Simulation summary

r²SCAN-D4//ωB97X-D3(BJ) predicts that the gas-phase electron-impact dissociative ionization InCl(PH<sub>3</sub>) + e⁻ → Cl⁺ + In(PH<sub>3</sub>) + 2e⁻ (remark: not checked against measurements) has a reaction threshold energy from thermochemistry at 0 K of 17.47 eV. r²SCAN ΔSCF predicts that zinc incorporated on the hafnium sublattice (Zn<sub>Hf</sub>) in tetragonal HfSiO<sub>4</sub> (#141) (charge -2, atom: O with 1 Si at 1.61 Å, 1 Zn at 2.11 Å and 1 Hf at 2.17 Å, 2.1 Å from the defect) (remark: such values missed their lab check) has an E<sub>B</sub>(O 1s) − E<sub>B</sub>(O 1s, perfect crystal) of -1.20 eV, an initial-state term of ΔE<sub>B</sub>(O 1s) (defective minus perfect crystal) of -1.16 eV and a screening contribution to the O 1s binding-energy shift with respect to the pristine crystal of -0.04 eV. LC-ωPBE-D3(BJ)/SMD//B3LYP-D4 with no outer waters and a literature proton hydration energy gives the aqueous equilibrium C6H11N3O2²⁺ ⇌ C6H10N3O2⁺ + H⁺ (ligand, in any protonation state: L-histidinate) (remark: the same calculation in ωB97M-V/SMD missed its lab check; the method's mean absolute error on like measurements is 3.8 log units) an acid dissociation constant (pKa) at 25 °C of 0.7. r²SCAN + dilute-defect thermodynamics gives Hf on Al's site in Al3Hf (I4/mmm) (site of multiplicity 4 and symmetry -4m2, D022 structure) (remark: not checked against measurements) an apparent activation energy of defect formation at 300 °C in the perfectly stoichiometric compound of 1.41 eV, an effective defect formation energy E<sub>f</sub>,eff from the local Arrhenius slope of concentration at 300 °C, off-stoichiometric with 0.2 at.% excess Al of 3.73 eV and an effective defect formation energy E<sub>f</sub>,eff from the local Arrhenius slope of concentration at 300 °C, off-stoichiometric with 0.2 at.% excess Hf of 0.45 eV. ωB97M-V//ωB97X-D3(BJ) predicts that gaseous XeF3 (name: xenon trifluoride) (remark: not checked against measurements) has an adiabatic ionization energy of 10.80 eV, an electron affinity (vertical) of 3.72 eV, an adiabatic electron affinity EA_ad of 4.19 eV and an anion VDE of 4.51 eV. PBE0-D3(BJ)//ωB97X-D3(BJ) predicts that the gas-phase dissociative electron attachment e⁻ + MeCpH → C6H7⁻ (SMILES [CH2]C1=CC=CC1) + H (parent molecule: 1-methylcyclopentadiene) (remark: not checked against measurements) has a reaction threshold energy from thermochemistry at 0 K of 2.82 eV. ωB97M-V//ωB97X-D3(BJ) gives the gas-phase dissociative ionization e⁻ + SiH2(OEt)2 → SiH(OEt)2 + H⁺ + 2 e⁻ (remark: not checked against measurements) a reaction threshold energy from thermochemistry at 0 K of 17.52 eV. DFT (PBEsol) gives CaZrO<sub>3</sub> (perovskite) ((001) film at +3% biaxial strain, space group Cc, pseudocubic axes a ≤ b, single domain at 0 K and fixed strain) (remark: not checked against measurements) a ⟨ε<sub>s</sub>⟩ of 25.3, a static k value in the film thickness direction of 21.9, a static dielectric constant along a of 26.8, a total (electronic + ionic) dielectric constant along b of 27.2 and a static permittivity parallel to the c axis of 21.9. PBE0-D3(BJ)//ωB97X-D3(BJ) predicts that gas-phase silyl group transfer between RhCl(PF3)2 and Si2H6 producing Rh(SiH3)(PF3)2 and SiH3Cl (remark: not checked against measurements) has a reaction enthalpy ΔH<sub>r</sub> (298 K) of -42.9 kJ/mol. HSE06 on r²SCAN+rVV10 geometries predicts that a free-standing (001) slab of polar orthorhombic (Pca21) Hf<sub>0.5</sub>Zr<sub>0.5</sub>O<sub>2</sub> with 6 cation layers ([001] polar axis, alternating Hf/Zr cation planes, OH⁻ adsorption on the positive face and H⁺ adsorption on the negative face, 3 of each per 53 Å² (1×2) cell) (remark: not checked against measurements) has an energy of the parent bulk crystal relative to the bulk monoclinic (P21/c) phase of 67.1 meV per cation. transition-state theory on rev-vdW-DF2//r²SCAN+rVV10 predicts that the reaction Ru(EtCp)2 → C14H17Ru* + H* (by C-H scission; Ru(EtCp)2 = bis(ethylcyclopentadienyl)ruthenium) at a full inhibitor layer of butanal (bound by butanal → C4H7O* + ½ H2; 4.0 per nm²), less one molecule per cell, on bare W(110) (1.48 nm² cell, gas at 10 Pa) (remark: not checked against measurements; assumes that the H is carried off; with estimated vibrations) has a log10 of the net rate per site in s⁻¹ at 150 °C, ignoring competing reactions of 1.9, a log10 of the net rate per site in s⁻¹ at 250 °C, ignoring competing reactions of 1.2 and a log10 of the net rate per site in s⁻¹ at 350 °C, ignoring competing reactions of 0.8. PBE0-D3(BJ)/SMD//B3LYP-D4 gives Si–H bond scission by OH⁻(aq) in the SiGe model cluster SiH<sub>2</sub>(GeH<sub>3</sub>)–H (3 added explicit waters, c(etchant) = 1 mol/L, along the associative path) (remark: this method missed its lab check; in ωB97M-V/SMD it lies below a neighboring minimum, so is no barrier from that side) a G(TS3, H transfer) − G(isolated reactants) at 25 °C of 48.2 kJ/mol. r²SCAN+rVV10 gives MeCHO adsorbed on amorphous SiO2 with 4.1 F per nm² (molecular adsorbate, areal density 0.69 nm⁻²) (remark: one small patch, and a learned potential made the glass; the surface is metastable, as it has a lower form; at best metastable, as a reacted form is lower in r2SCAN+rVV10) a closest nonbonded contact between adsorbate O and surface Si of 3.05 Å, a largest change in C–C bond distance upon adsorption of -0.009 Å, a largest C-O bond length change upon adsorption of 0.009 Å and a largest C-H bond length change upon adsorption of 0.002 Å. PBEsol + Boltzmann transport with a constant mean free path gives hexagonal Ni<sub>4</sub>LaB (#191) (r2SCAN-relaxed structure) (remark: the same calculation in r2SCAN missed its lab check; so anisotropic that a polycrystal's value can lie far from the mean) a 295 K ordinary Hall coeff. (low field, B along a, − for electrons, + for holes) of 1.72 ×10⁻¹⁰ m³/C, an ordinary Hall resistivity per unit field ρ<sub>H</sub>/B at 295 K for weak B along c (negative for electron-like conduction) of 5.86 ×10⁻¹⁰ m³/C and an orientationally averaged weak-field ordinary Hall coefficient at 295 K of 3.10 ×10⁻¹⁰ m³/C. rev-vdW-DF2//r²SCAN+rVV10 gives the reaction Hf* + 4 Cl* + 2 CH4(g) → Hf vacancy + HfCl2(CH3)2(g) + 2 HCl(g) at a top Hf atom (originally bonded to 4 O and 3 Cl) on HfO<sub>2</sub>(-111) (monoclinic, chlorinated surface, 9.2 Cl/nm²) (in-plane supercell area: 1.31 nm2) (remark: r2SCAN+rVV10 missed its lab check on which materials etch; includes the strain of a crowded layer; may include a rearrangement of the surface) an overall reaction energy per removed atom of 4.96 eV. ωB97M-V//ωB97X-D3(BJ) predicts that the gas-phase dissociation BHI → BI + H (remark: not checked against measurements) has a bond dissociation energy (BDE) at 0 K of 2.85 eV. PBEsol on HSE06 geometries gives the model's 8 O atoms bonded to three La and one Hf in the amorphous La2O3 in a stack of bilayer of a-La<sub>2</sub>O<sub>3</sub> on top of a-HfO<sub>2</sub> (remark: atoms' shifts narrowly missed their lab check; one small model of the interface) an average O 1s binding-energy shift in the initial-state approximation, referenced to the mean of the oxygen atoms inside the amorphous La<sub>2</sub>O<sub>3</sub> of 0.47 eV, a min ΔE<sub>B</sub>(O 1s, initial state) relative to the amorphous La<sub>2</sub>O<sub>3</sub> interior mean of 0.19 eV and an O 1s ΔBE_max (initial state, vs. a-La<sub>2</sub>O<sub>3</sub> interior mean) of 0.67 eV. a collision-limit estimate on CCSD(T)//PBE0-D3(BJ) predicts that the gas-phase reaction SeMeI → SeMe + I (remark: not checked against measurements; spin-orbit coupling is treated only roughly) has an upper-limit estimate of log10(k<sub>∞</sub> / s⁻¹) at T = 200 °C of -3.2, an upper-limit estimate of log10(k<sub>∞</sub> / s⁻¹) at T = 300 °C of 0.1 and an upper-limit estimate of log10(k<sub>∞</sub> / s⁻¹) at T = 400 °C of 2.4. DFT (r2SCAN) predicts that a Ga atom (with a share of the trapped electrons; neighbours O at 1.89 and 1.90 Å; H at 1.58 Å; nearest metal Ga at 2.40 Å; 1.3 Å from the defect) at an O vacancy holding one H (charge -1; as H on metal; the missing O was bonded to 2 Ga and 1 Zn; nearest metals Ga at 1.3 Å, Ga at 2.0 Å, Zn at 2.1 Å, Ga at 3.1 Å and Ga at 3.3 Å) in a-Ga-Zn-O (cation ratio Ga:Zn = 2:1) (remark: such values missed their lab check; a learned potential made the glass; metals trap two of the electrons, and in HSE06 such forms are almost never as stable as charge +1) has a C_Q(⁷¹Ga) of -21.0 MHz and an EFG asymmetry parameter η of 0.89. r²SCAN ΔSCF on r²SCAN+rVV10 geometries gives a Si atom (bonded to H and 3 C) of intact adsorbed SiHMe3 on Mo(110), with half a layer of O in threefold hollows (2×1) (coverage 0.89 per nm²) (remark: not checked against measurements; at best metastable, as a reacted form is lower) a core-level Si 2p3/2 binding-energy shift (relative to Si bonded to H and 3 C in gaseous SiHMe3, after adding the adsorbate-free surface's work function) of -0.62 eV, an initial-state part of the Si 2p3/2 shift (relative to Si bonded to H and 3 C in gaseous SiHMe3, after adding the adsorbate-free surface's work function) of 1.77 eV and a final-state (screening) part of the Si 2p3/2 shift (relative to Si bonded to H and 3 C in gaseous SiHMe3, after adding the adsorbate-free surface's work function) of -2.39 eV. LAK + Boltzmann transport with a constant relaxation time gives C14 Laves phase Na<sub>2</sub>Cs (r2SCAN-relaxed structure) (remark: the same calculation in r2SCAN missed its lab check on Hall coefficients for a constant mean free path) a 295 K ordinary Hall coeff. (low field, B along a, − for electrons, + for holes) of -7.70 ×10⁻¹⁰ m³/C, an ordinary Hall resistivity per unit field ρ<sub>H</sub>/B at 295 K for weak B along c (negative for electron-like conduction) of 1.85 ×10⁻¹⁰ m³/C and an orientationally averaged weak-field ordinary Hall coefficient at 295 K of -4.52 ×10⁻¹⁰ m³/C. DFT (r2SCAN) gives a Ga atom (bonded to 5 O; 2.58 Å from the defect) at interstitial H (charge +1; as a hydroxyl; nearest metals Ga at 2.5 Å, Ga at 2.6 Å, Zn at 2.6 Å, In at 2.7 Å and Ga at 2.9 Å) in amorphous InGaZnO<sub>4</sub> with a low mass density of 5.24 g cm⁻³ (remark: not checked against measurements; a learned potential made the glass; without the cell's charged background, about 0.2 eV higher per unit of positive charge; with the core hole its sign may differ) an initial-state chemical shift of the Ga 1s binding energy from its mean in the defect-free film of -0.23 eV and an initial-state chemical shift of the Ga 1s XPS binding energy from the same atom's defect-free value of 0.34 eV. ωB97X-D3(BJ) predicts that the product complex of the gas-phase ligand exchange Ru(C2H5)Cp(CO)2 + AlH3 → RuHCp(CO)2 + AlH2(C2H5) (singlet state) has an entropy minus the summed entropies of the isolated reactants, all at 1 bar and 298 K of -142.2 J/(mol K), a length of the additional Ru-Al bond between the two reactants of 2.92 Å, a MBO of the extra Ru–Al bond between the two reactants of 0.22 and a total Hirshfeld charge of the reactant 1 fragment of 0.18 e. DFT (PBEsol) gives Ti at the Σ3 (111)[1-10] symmetric tilt grain boundary in fcc Ir (one solute atom per 0.77 nm²) (remark: the same calculation in r2SCAN missed its lab check) a segregation energy at the preferred site with respect to the substitutional position in bulk Ir (negative = exothermic) of -0.13 eV. B2GP-PLYP-D3(BJ)//ωB97X-D3(BJ) gives the gas-phase dissociation W(O)H → WH + O (remark: not checked against measurements) a bond dissociation energy (BDE) at 0 K of 7.37 eV. RPBE//r²SCAN+rVV10 gives the reaction Al* + 3 F* + 3 HCOOH(g) → Al vacancy + Al(HCOO)3(g) + 3 HF(g) at a top Al atom (originally bonded to 3 O and 3 F) on fluorinated α-Al<sub>2</sub>O<sub>3</sub>(0001) with 15.3 F/nm² (in-plane supercell area: 1.37 nm2) (remark: r2SCAN+rVV10 missed its lab check on which materials etch) an overall reaction energy per removed atom of 2.83 eV. r²SCAN ΔSCF predicts that an O atom (neighbours Zn at 1.92 Å (which has 3 O), Ga at 1.95 Å (3 O), Zn at 2.03 Å (4 O), In at 2.33 Å (6 O); 2.22 Å from the defect) at an O vacancy holding one H (charge -1; as H on metal; the missing O was bonded to 2 In, 1 Ga and 1 Zn; nearest metals In at 2.0 Å, Zn at 2.0 Å, Ga at 2.5 Å, In at 2.6 Å and Zn at 3.1 Å) in amorphous mixed oxide of indium, gallium and zinc in the atomic proportions 1:3:6 (remark: not checked against measurements; a learned potential made the glass; the structure isn't a minimum in HSE06; metals trap two of the electrons, and in HSE06 such forms are almost never as stable as charge +1; includes a lasting rearrangement of the glass; without the cell's charged background, about 0.2 eV higher per unit of positive charge) has a ΔBE(O 1s) relative to the O mean in the defect-free film of -0.34 eV. rev-vdW-DF2 predicts that substitutional F at the Ir site 4.4 Å below the Al/Ir-terminated IrAl(110) surface has a F height above the topmost atoms of the clean surface of -4.09 Å, a Δr(F) relative to the lattice site of 0.72 Å, a distance between F and the closest Al atom of 1.97 Å, a Bader charge on F of -0.98 e and a maximum relaxation distance of any host atom of 0.16 Å. r²SCAN+rVV10 predicts that wurtzite-type GaN with lithium substituted on 4.17% and silicon on 8.33% of the cation sites (fully relaxed, single Ga<sub>42</sub>Si<sub>4</sub>Li<sub>2</sub>N<sub>48</sub> SQS, single domain) (remark: not checked against measurements) has an elastic stiffness constant C<sub>11</sub> of 355 GPa, an elastic stiffness constant C<sub>12</sub> of 130 GPa, an elastic stiffness constant C<sub>13</sub> of 96 GPa, an elastic stiffness constant C<sub>33</sub> of 395 GPa and an elastic stiffness constant C<sub>44</sub> of 97 GPa. B2GP-PLYP-D3(BJ)//ωB97X-D3(BJ) predicts that dissociative electron attachment to gas-phase GaH<sub>3</sub>(py) yielding GaH<sub>3</sub>⁻ and pyridine (py: pyridine) (remark: not checked against measurements) has a reaction threshold energy from thermochemistry at 0 K of 0.78 eV. DFT (r2SCAN) gives cubic Si (#227) (stretched along [100] with all other stress components relaxed to a constant 8 GPa hydrostatic pressure, stress and strain in excess of their hydrostatic values) a volume change at 15% tensile strain of 6.5 %, a volume change at 17.5% tensile strain of 7.7 % and a volume change at 20% tensile strain of 8.9 %. transition-state theory on optB88-vdW//r²SCAN+rVV10 predicts that the reaction Ru(EtCp)(dmpd) → Ru(dmpd)* + EtCp* (Ru(EtCp)(dmpd) = (2,4-dimethylpentadienyl)(ethylcyclopentadienyl)ruthenium) at a full inhibitor layer of aniline (bound by aniline → C6H6N* + ½ H2; 4.5 per nm²) on clean TiN(100) (cell footprint 1.78 nm², gas pressure set to 10 Pa) (remark: not checked against measurements; a structure isn't fully relaxed; a surface atom is drawn up, over an unknown barrier; from a constrained structure, not a true saddle; its electronic state is in doubt; with estimated vibrations) has an E<sub>a</sub>(from adsorbed state, 250 °C) in the Arrhenius rate law of 5.49 eV, a log10(k/s⁻¹) from the adsorbed state at 250 °C of -39.0 and a log10 of the reaction probability at 250 °C of -52.3.